Computed values

| compound | system | method | remark | result |
|---|---|---|---|---|
| gaseous InMe2(SH) | name: dimethyl(sulfanyl)indium | binary-encounter-Bethe (BEB) theory on G0W0 levels//ωB97X-D3(BJ) | not checked against measurements | total electron-impact ionization cross section at 10 eV 0.195 Å²; total electron-impact ionization cross section at 12 eV 1.23 Å²; total electron-impact ionization cross section at 15 eV 3.11 Å²; total electron-impact ionization cross section at 20 eV 6.69 Å²; total electron-impact ionization cross section at 30 eV 11.4 Å²; total electron-impact ionization cross section at 50 eV 14.9 Å² |
| gaseous GeMe3(iPr) | name: isopropyltrimethylgermane | binary-encounter-Bethe (BEB) theory on G0W0 levels//ωB97X-D3(BJ) | not checked against measurements | total electron-impact ionization cross section at 10 eV 0.0640 Å²; total electron-impact ionization cross section at 12 eV 0.793 Å²; total electron-impact ionization cross section at 15 eV 3.07 Å²; total electron-impact ionization cross section at 20 eV 8.53 Å²; total electron-impact ionization cross section at 30 eV 16.1 Å²; total electron-impact ionization cross section at 50 eV 21.8 Å² |
| gaseous iPr-fmd | name: the neutral radical of the N,N'-diisopropylformamidinato ligand | binary-encounter-Bethe (BEB) theory on G0W0 levels//ωB97X-D3(BJ) | not checked against measurements | total electron-impact ionization cross section at 10 eV 0.0567 Å²; total electron-impact ionization cross section at 12 eV 0.612 Å²; total electron-impact ionization cross section at 15 eV 2.75 Å²; total electron-impact ionization cross section at 20 eV 7.99 Å²; total electron-impact ionization cross section at 30 eV 15.8 Å²; total electron-impact ionization cross section at 50 eV 22.4 Å² |
| gaseous RhMe2 | name: dimethylrhodium | binary-encounter-Bethe (BEB) theory on Hartree-Fock orbitals with an ωB97M-V threshold | not checked against measurements | total electron-impact ionization cross section at 10 eV 0.263 Å² |
| gaseous [CuH]2 | name: copper monohydride dimer | binary-encounter-Bethe (BEB) theory on G0W0 levels//ωB97X-D3(BJ) | not checked against measurements | total electron-impact ionization cross section at 10 eV 0.308 Å²; total electron-impact ionization cross section at 12 eV 0.937 Å²; total electron-impact ionization cross section at 15 eV 2.07 Å²; total electron-impact ionization cross section at 20 eV 3.70 Å²; total electron-impact ionization cross section at 30 eV 5.83 Å²; total electron-impact ionization cross section at 50 eV 7.87 Å² |
| gaseous ScCp2H | name: bis(cyclopentadienyl)hydridoscandium | binary-encounter-Bethe (BEB) theory on Hartree-Fock orbitals with an ωB97M-V threshold | not checked against measurements | total electron-impact ionization cross section at 10 eV 0.978 Å²; total electron-impact ionization cross section at 12 eV 2.86 Å²; total electron-impact ionization cross section at 15 eV 5.41 Å²; total electron-impact ionization cross section at 20 eV 10.6 Å²; total electron-impact ionization cross section at 30 eV 18.2 Å²; total electron-impact ionization cross section at 50 eV 24.4 Å² |
| gaseous TiI4 | name: titanium tetraiodide | binary-encounter-Bethe (BEB) theory on G0W0 levels//ωB97X-D3(BJ) | not checked against measurements | total electron-impact ionization cross section at 10 eV 0.308 Å²; total electron-impact ionization cross section at 12 eV 2.86 Å²; total electron-impact ionization cross section at 15 eV 8.16 Å²; total electron-impact ionization cross section at 20 eV 14.6 Å²; total electron-impact ionization cross section at 30 eV 21.8 Å²; total electron-impact ionization cross section at 50 eV 25.5 Å² |
| gaseous CdO | name: cadmium monoxide | binary-encounter-Bethe (BEB) theory on G0W0 levels//ωB97X-D3(BJ) | not checked against measurements; spin-contaminated | total electron-impact ionization cross section at 10 eV 0.175 Å²; total electron-impact ionization cross section at 12 eV 0.554 Å²; total electron-impact ionization cross section at 15 eV 1.32 Å²; total electron-impact ionization cross section at 20 eV 2.43 Å²; total electron-impact ionization cross section at 30 eV 4.28 Å²; total electron-impact ionization cross section at 50 eV 5.96 Å² |
| gaseous pyrrole | - | binary-encounter-Bethe (BEB) theory on G0W0 levels//ωB97X-D3(BJ) | not checked against measurements | total electron-impact ionization cross section at 10 eV 0.471 Å²; total electron-impact ionization cross section at 12 eV 1.18 Å²; total electron-impact ionization cross section at 15 eV 2.34 Å²; total electron-impact ionization cross section at 20 eV 4.78 Å²; total electron-impact ionization cross section at 30 eV 8.45 Å²; total electron-impact ionization cross section at 50 eV 11.5 Å² |
| gaseous BCl2(iPr-amd) | name: dichloro(N,N'-diisopropylacetamidinato)borane | binary-encounter-Bethe (BEB) theory on G0W0 levels//ωB97X-D3(BJ) | not checked against measurements | total electron-impact ionization cross section at 10 eV 0.194 Å²; total electron-impact ionization cross section at 12 eV 1.27 Å²; total electron-impact ionization cross section at 15 eV 4.79 Å²; total electron-impact ionization cross section at 20 eV 12.8 Å²; total electron-impact ionization cross section at 30 eV 24.3 Å²; total electron-impact ionization cross section at 50 eV 33.7 Å² |
| gaseous Ti(iPr)(OMe)3 | name: isopropyltrimethoxotitanium | binary-encounter-Bethe (BEB) theory on G0W0 levels//ωB97X-D3(BJ) | not checked against measurements | total electron-impact ionization cross section at 10 eV 0.247 Å²; total electron-impact ionization cross section at 12 eV 1.22 Å²; total electron-impact ionization cross section at 15 eV 3.84 Å²; total electron-impact ionization cross section at 20 eV 9.98 Å²; total electron-impact ionization cross section at 30 eV 18.8 Å²; total electron-impact ionization cross section at 50 eV 26.3 Å² |
| gaseous Co(acac)3 | name: tris(acetylacetonato)cobalt | binary-encounter-Bethe (BEB) theory on G0W0 levels//ωB97X-D3(BJ) | not checked against measurements | total electron-impact ionization cross section at 10 eV 0.960 Å²; total electron-impact ionization cross section at 12 eV 2.90 Å²; total electron-impact ionization cross section at 15 eV 7.34 Å²; total electron-impact ionization cross section at 20 eV 18.0 Å²; total electron-impact ionization cross section at 30 eV 34.0 Å²; total electron-impact ionization cross section at 50 eV 48.4 Å² |
| gaseous Zr(SiCl3)Cl3 | name: trichloro(trichlorosilyl)zirconium | binary-encounter-Bethe (BEB) theory on G0W0 levels//ωB97X-D3(BJ) | not checked against measurements | total electron-impact ionization cross section at 10 eV 0.00942 Å²; total electron-impact ionization cross section at 12 eV 0.350 Å²; total electron-impact ionization cross section at 15 eV 3.59 Å²; total electron-impact ionization cross section at 20 eV 10.5 Å²; total electron-impact ionization cross section at 30 eV 19.4 Å²; total electron-impact ionization cross section at 50 eV 26.0 Å² |
| gaseous Sn(OMe)2 | name: dimethoxotin | binary-encounter-Bethe (BEB) theory on G0W0 levels//ωB97X-D3(BJ) | not checked against measurements | total electron-impact ionization cross section at 10 eV 0.0597 Å²; total electron-impact ionization cross section at 12 eV 0.799 Å²; total electron-impact ionization cross section at 15 eV 2.25 Å²; total electron-impact ionization cross section at 20 eV 5.32 Å²; total electron-impact ionization cross section at 30 eV 9.63 Å²; total electron-impact ionization cross section at 50 eV 13.2 Å² |
| gaseous ZrCl3(hmds) | name: (bis(trimethylsilyl)amido)trichlorozirconium | binary-encounter-Bethe (BEB) theory on Hartree-Fock orbitals with an ωB97M-V threshold | not checked against measurements | total electron-impact ionization cross section at 10 eV 0.0784 Å²; total electron-impact ionization cross section at 12 eV 0.391 Å²; total electron-impact ionization cross section at 15 eV 3.27 Å²; total electron-impact ionization cross section at 20 eV 12.0 Å²; total electron-impact ionization cross section at 30 eV 24.3 Å²; total electron-impact ionization cross section at 50 eV 34.4 Å² |
| gaseous ZnMe2(PMe3) | name: dimethyl(trimethylphosphine)zinc | binary-encounter-Bethe (BEB) theory on Hartree-Fock orbitals with an ωB97M-V threshold | not checked against measurements | total electron-impact ionization cross section at 10 eV 0.518 Å²; total electron-impact ionization cross section at 12 eV 1.26 Å²; total electron-impact ionization cross section at 15 eV 3.18 Å² |
| gaseous TaS2 | name: tantalum disulfide | binary-encounter-Bethe (BEB) theory on G0W0 levels//ωB97X-D3(BJ) | not checked against measurements | total electron-impact ionization cross section at 10 eV 0.401 Å²; total electron-impact ionization cross section at 12 eV 2.13 Å²; total electron-impact ionization cross section at 15 eV 5.01 Å²; total electron-impact ionization cross section at 20 eV 8.44 Å²; total electron-impact ionization cross section at 30 eV 12.4 Å²; total electron-impact ionization cross section at 50 eV 14.4 Å² |
| gaseous GaMe(NH2)2 | name: diamido(methyl)gallium | binary-encounter-Bethe (BEB) theory on G0W0 levels//ωB97X-D3(BJ) | not checked against measurements | total electron-impact ionization cross section at 10 eV 0.132 Å²; total electron-impact ionization cross section at 12 eV 0.765 Å²; total electron-impact ionization cross section at 15 eV 2.01 Å²; total electron-impact ionization cross section at 20 eV 4.61 Å²; total electron-impact ionization cross section at 30 eV 8.22 Å²; total electron-impact ionization cross section at 50 eV 11.3 Å² |
| gaseous C2H5I | name: iodoethane | binary-encounter-Bethe (BEB) theory on G0W0 levels//ωB97X-D3(BJ) | not checked against measurements | total electron-impact ionization cross section at 10 eV 0.192 Å²; total electron-impact ionization cross section at 12 eV 1.11 Å²; total electron-impact ionization cross section at 15 eV 2.73 Å²; total electron-impact ionization cross section at 20 eV 5.46 Å²; total electron-impact ionization cross section at 30 eV 9.03 Å²; total electron-impact ionization cross section at 50 eV 11.4 Å² |
| gaseous HfPh(OMe)3 | name: trimethoxo(phenyl)hafnium | binary-encounter-Bethe (BEB) theory on G0W0 levels//ωB97X-D3(BJ) | not checked against measurements | total electron-impact ionization cross section at 10 eV 0.610 Å²; total electron-impact ionization cross section at 12 eV 2.31 Å²; total electron-impact ionization cross section at 15 eV 5.90 Å²; total electron-impact ionization cross section at 20 eV 13.2 Å²; total electron-impact ionization cross section at 30 eV 23.6 Å²; total electron-impact ionization cross section at 50 eV 32.1 Å² |
| gaseous ReI3 | name: rhenium triiodide | binary-encounter-Bethe (BEB) theory on G0W0 levels//ωB97X-D3(BJ) | not checked against measurements | total electron-impact ionization cross section at 10 eV 0.528 Å²; total electron-impact ionization cross section at 12 eV 2.81 Å²; total electron-impact ionization cross section at 15 eV 7.35 Å²; total electron-impact ionization cross section at 20 eV 13.0 Å²; total electron-impact ionization cross section at 30 eV 19.3 Å²; total electron-impact ionization cross section at 50 eV 22.6 Å² |
| gaseous AlMe2(hmds) | name: (bis(trimethylsilyl)amido)dimethylaluminium | binary-encounter-Bethe (BEB) theory on G0W0 levels//ωB97X-D3(BJ) | not checked against measurements | total electron-impact ionization cross section at 10 eV 0.186 Å²; total electron-impact ionization cross section at 12 eV 1.38 Å²; total electron-impact ionization cross section at 15 eV 5.39 Å²; total electron-impact ionization cross section at 20 eV 14.8 Å²; total electron-impact ionization cross section at 30 eV 27.4 Å²; total electron-impact ionization cross section at 50 eV 36.7 Å² |
| gaseous AlH3(NEtMe2) | name: (ethyldimethylamine)trihydridoaluminium (DMEAA) | binary-encounter-Bethe (BEB) theory on G0W0 levels//ωB97X-D3(BJ) | not checked against measurements | total electron-impact ionization cross section at 10 eV 0.00605 Å²; total electron-impact ionization cross section at 12 eV 0.904 Å²; total electron-impact ionization cross section at 15 eV 2.80 Å²; total electron-impact ionization cross section at 20 eV 7.04 Å²; total electron-impact ionization cross section at 30 eV 13.1 Å²; total electron-impact ionization cross section at 50 eV 17.6 Å² |
| gaseous Si(OMe)3(dmp) | name: (3-dimethylaminopropyl)trimethoxysilane | binary-encounter-Bethe (BEB) theory on Hartree-Fock orbitals with an ωB97M-V threshold | not checked against measurements | total electron-impact ionization cross section at 10 eV 0.351 Å²; total electron-impact ionization cross section at 12 eV 0.764 Å²; total electron-impact ionization cross section at 15 eV 2.92 Å²; total electron-impact ionization cross section at 20 eV 8.89 Å²; total electron-impact ionization cross section at 30 eV 18.9 Å²; total electron-impact ionization cross section at 50 eV 28.0 Å² |